Simulation summary

## monoclinic InSbNb2O8 [C2, No. 5]
vdW-DF2 results
remark: doubtful: it includes the strain energy of another functional's geometry
ΔE_mix vs. C2/c InNbO4 and C2/c SbNbO4: 18.52 meV per atom